Simulation summary

A surface Mo atom (bonded to 10 Mo, and to O of the adsorbate; 0.1 Å above the adsorbate-free surface's top heavy atom; one of 3 alike) beside the adsorbed product of the step OH* → O* + H* (earlier: OH is adsorbed alone) on clean Mo(110) surface (adsorbed at an areal density of 0.89/nm²) was studied in r²SCAN ΔSCF on r²SCAN+rVV10 geometries (remark: the product may have lower forms), where its Mo 3d5/2 XPS peak position on a Fermi-referenced binding-energy scale calibrated with one measured line equals 228.01 eV, its Mo 3d5/2 chemical shift referenced to the substrate's own Mo 3d5/2 line equals 0.11 eV, its Mo 3d5/2 BE shift from the substrate line (initial-state part only) equals 0.26 eV and its ΔBE_final(Mo 3d5/2) vs. substrate peak equals -0.15 eV.